DFT results

B19 MoRh (Pmma), at the r2SCAN equilibrium geometry, lattice constants ordered b < a < c / DFT-HSE06 (remark: the lattice has imaginary phonons at 295 K in one or more functionals) / ballistic-limit conductance per cross-sectional area, current crossing the (001) plane: 0.958 ×10¹⁵ S/m² / ballistic-limit conductance per cross-sectional area, current crossing the (100) plane: 1.06 ×10¹⁵ S/m² / ballistic-limit conductance per cross-sectional area, current crossing the (010) plane: 1.28 ×10¹⁵ S/m² / ballistic-limit conductance per cross-sectional area, current crossing the (110) plane: 1.29 ×10¹⁵ S/m² / ballistic-limit conductance per cross-sectional area, current crossing the (101) plane: 1.08 ×10¹⁵ S/m² / ballistic-limit conductance per cross-sectional area, current crossing the (011) plane: 1.25 ×10¹⁵ S/m²
free pair of neutral scandium and technetium atoms, state: lowest found, energy reference: free atoms / scalar-relativistic PBE0 (remark: not checked against measurements) / interaction energy at a separation of 1.2 Å: 35.78 eV / interaction energy at a separation of 1.3 Å: 19.77 eV / interaction energy at a separation of 1.4 Å: 9.901 eV / interaction energy at a separation of 1.5 Å: 4.081 eV / interaction energy at a separation of 1.6 Å: 0.927 eV / interaction energy at a separation of 1.8 Å: -1.869 eV
tetragonal (P42/nmc) HfO2, clamped to the polar phase's (001) plane at +1% biaxial strain, in its own lowest orientation / r2SCAN+rVV10 / effective coordination of Hf atoms: 6.2 / average bond length of Hf: 2.130 Å / effective coordination of O atoms: 3.1 / average bond length of O: 2.130 Å
3C-SiC (F-43m) with B on 0.926% of the Si sites (4.5×10²⁰ cm⁻³), periodic array of neutral dopants, at the undoped r2SCAN lattice, no spin-orbit coupling / TASK on r2SCAN geometries (remark: not checked against measurements) / ratio of free-hole concentration to dopant concentration: 1
am-InGaZnO4, O atom (neighbours Ga at 1.81 Å (which has 4 O), Zn at 1.96 Å (4 O), Zn at 1.96 Å (4 O); 2.81 Å from the defect) at an O vacancy (charge 0; the missing O was bonded to 1 In, 1 Ga and 2 Zn; nearest metals In at 1.7 Å, Ga at 1.7 Å, Zn at 2.4 Å, Zn at 2.8 Å and In at 3.6 Å), broadening of 1 eV, energy axis shifted so the ZnO peak matches experiment / r2SCAN with a full core hole (remark: not checked against measurements; a learned potential made the glass) / O K-edge absorption intensity at the top of peak 1 of 5 (as a cross section): 0.79 Mb / X-ray absorption cross-section σ at the 2nd of 5 O K-edge peaks: 0.87 Mb / σ_abs at the 3rd of 5 O K-edge peaks: 0.72 Mb / maximum cross-section of the 4th of 5 peaks in the O K-edge absorption spectrum: 0.78 Mb / maximum cross-section of the 5th of 5 peaks in the O K-edge absorption spectrum: 0.49 Mb
zinc blende gallium(III) arsenide (F-43m), arsenic interstitial (As(i)), charge 0, spin 1/2, about Cs symmetry, nucleus: As with 4 Ga at 2.42 to 2.46 Å, 4.03 Å from the atom with the most spin, mean of 2 alike / DD-PBE0 on HSE06 geometries (remark: the isotropic part lacks core polarization) / A_iso(⁷⁵As): 33.3 MHz / axial hyperfine interaction parameter b for ⁷⁵As (where A∥ = a + 2b): 3.65 MHz
gas-phase dissociation of the weakly bound complex AgCl(NH3)⁻ into Ag(NH3) and Cl⁻ / ωB97M-V//ωB97X-D3(BJ) (remark: not checked against measurements) / ΔE of dissociation at 0 K: 1.17 eV
Ge(100) (2×1) dimer surface, one OH and one H per dimer, OH on the same-side atom of successive dimers, reaction O-H* + AlCl3 → O-AlCl2* + HCl (first ligand exchange), surface supercell of 1.28 nm² / transition-state theory on ωB97M-V//r2SCAN+rVV10 with a CCSD(T) cluster correction (remark: r2SCAN+rVV10 missed its lab check on barriers; the products lie above the transition state) / log10 k_ads→TS (k in s⁻¹) at 100 °C: 0.7 / log10 k_ads→TS (k in s⁻¹) at 200 °C: 3.2 / log10 k_ads→TS (k in s⁻¹) at 300 °C: 4.8 / log10 k_ads→TS (k in s⁻¹) at 400 °C: 5.9
SiO2 in non-crystalline form, reaction Si-O + NH3 → Si-NH2 + H-O of one molecule with one Si-O bond, one representative site, d(Si–O) = 1.63 Å, ∠Si–O–Si = 126°, attacked Si bound to 4 O, leaving O to 2 Si / transition-state theory on r2SCAN+rVV10 (remark: not checked against measurements; a learned potential made the glass; other bonds change too; may be several orders of magnitude too high; includes the molecule's move from another atom, where it may react more easily; no tunnelling or back reaction) / log₁₀ k (k in s⁻¹, from the reactant complex, 25 °C): -19.5
the gas-phase dissociative ionization e⁻ + AlI2 → AlI + I⁺ + 2 e⁻ / PBE0-D3(BJ)//ωB97X-D3(BJ) (remark: not checked against measurements) / thermodynamic threshold energy at 0 K: 12.21 eV
2H-WS2 (P63/mmc), Pb on W's site / DD-RSH-CAM (remark: a lower state may be missing) / highest stable charge state: 0.00 e
H-terminated Si(001)-(2×1) with rebonded SB steps, reaction SiHCl3(g) + H* → SiHCl2* + HCl(g) (exchange with a surface group; the two bonds swap partners) at a surface Si atom that is rebonded to a step, surface supercell of 4.73 nm² / ωB97M-V//r2SCAN+rVV10 (remark: not checked against measurements) / energy barrier measured from the adsorbed state: 2.12 eV / TS energy vs. separated reactants: 1.67 eV / reverse activation barrier measured from the adsorbed final state: 1.43 eV / effective energy barrier including the desorption step (largest climb from any state to any later state): 2.12 eV
β-Si3N4(0001) with 6.0 Si-H and 6.0 NH per nm², etch step (*N)2(*NH)SiH + HF(g) + H2O(g) → (*N)2(*NH)SiF + H2(g) + H2O(g) (HF replacing H, with H2O as the proton's relay), cell area 1.50 nm² / HSE06-D3(BJ)//r2SCAN+rVV10 (remark: r2SCAN+rVV10 missed its lab check on barriers) / energy barrier from the adsorbed state: 1.73 eV / E_TS relative to the separated reactants: 0.78 eV / reverse reaction barrier with the products still adsorbed: 2.60 eV
C2H4 adsorbed on Si/Ti-terminated Ti5Si3(0001) / optB88-vdW//rev-vdW-DF2 (remark: the same calculation in rev-vdW-DF2 missed its lab check; the program warned about an electronic state) / binding energy to the surface (negative if bound): -1.86 eV / formation energy (reference species: CH4(g), H2(g)): 0.45 eV
wz-AlN with a cation-site B concentration of 16.7%, (0001) film, -3% epitaxial strain, one Al40B8N48 SQS supercell / DFT-r2SCAN (remark: not checked against measurements) / lattice parameter a: 2.931 Å / c: 4.948 Å
pristine Rh(111), ordered monolayer of the thiol C12H26S (R-SH → RS* + ½ H2, R = dodecyl) / optB88-vdW on rev-vdW-DF2 geometries (remark: this kind of calculation missed its lab check) / surface density that minimises the energy per adsorbed molecule (4.02, 4.6 and 5.36 compared): 4.02 molecules/nm²
slab model of the orthorhombic Pca21 Hf0.5Zr0.5O2 (110) surface (free-standing, 8 cation layers), c-axis polarization, alternating hafnium and zirconium planes, HCl uptake of 1 per 37 Å² per side / r2SCAN on r2SCAN+rVV10 geometries (remark: not checked against measurements; sensitive to the arrangement of H) / abs(E_vac(top face) − E_vac(bottom face)): 0.00 eV
H2 adsorbed on Al-terminated θ-CuAl2(001) precovered with 2.7 (Cp) per nm², A = 1.83 nm² / optB88-vdW//rev-vdW-DF2 (remark: the same calculation in rev-vdW-DF2 missed its lab check on clean surfaces; the clean surface's cell may differ in width) / coverage-induced change in adsorption energy from the clean surface (positive if weaker): -0.05 eV
pristine TiN(100), surface Ti atom (bonded to 5 N, and to Cl of the adsorbate; level with the adsorbate-free surface's top heavy atom; one of 4 alike) beside intact adsorbed ZrCl4, coverage = 0.86/nm2 / r2SCAN ΔSCF on r2SCAN+rVV10 geometries (remark: its lab check passed, but had no case like this) / Ti 2p3/2 BE shift from the substrate signal: 0.09 eV / Ti 2p3/2 CLS in the initial-state approximation, relative to the substrate peak: 0.15 eV / final-state term of ΔE_B(Ti 2p3/2) relative to the substrate peak: -0.06 eV
WBe12 (I4/mmm), r2SCAN structure / r2SCAN+SOC + Boltzmann transport with a constant relaxation time (remark: the same calculation in r2SCAN missed its lab check on Hall coefficients for a constant mean free path; a component's sign depends on the scattering that is assumed) / ordinary R_H (B ∥ a, B → 0, 295 K): 3.78 ×10⁻¹⁰ m³/C / R_H (ordinary, B → 0, B ∥ c, T = 295 K, negative if electron-like): 12.4 ×10⁻¹⁰ m³/C / orientationally averaged weak-field ordinary Hall coefficient at 295 K: 6.65 ×10⁻¹⁰ m³/C
tin on the niobium sublattice at the 180-degree (11-20) domain wall in R3c-phase LiNbO3, for the Y wall, with a charge--1 defect at (0.5, 0.5, 0.5) in rhombohedral coordinates of the non-polar parent and a wall defect density of 1 per 82 Å² / HSE06 on r2SCAN+rVV10 geometries (remark: not checked against measurements; uncorrected for its images' field, which can attract the wall) / trapping energy of the defect at the domain wall, positive if attractive: 0.166 eV / abs(ΔE) between the two domains: 0.005 eV
gas-phase reaction ScCl2I → ScCl2 + I / a collision-limit estimate on r2SCAN-D4//PBE0-D3(BJ) (remark: not checked against measurements) / log10 of an upper bound on the high-pressure rate constant in s⁻¹ at 200 °C: -22.8 / log10 of an upper bound on the high-pressure rate constant in s⁻¹ at 300 °C: -15.9 / log10 of an upper bound on the high-pressure rate constant in s⁻¹ at 400 °C: -11.1
dissociative electron ionisation of an isolated SnF(NH2)2 molecule into SnF(NH2)⁺, neutral NH2 and 2 outgoing electrons / CCSD(T)//ωB97X-D3(BJ) (remark: not checked against measurements) / thermodynamic threshold energy at 0 K: 10.22 eV
tetragonal zirconium oxide (P42/nmc), iron interstitial (Fe(i)), μ_i = μ_i(pure element) for every species / DFT-HSE06 (remark: a lower state may be missing; an unsure finite-size correction; a hybrid suits this metal reservoir poorly; not checked against measurements) / ΔE_f(q = +6) with the Fermi energy at the VBM: -12.29 eV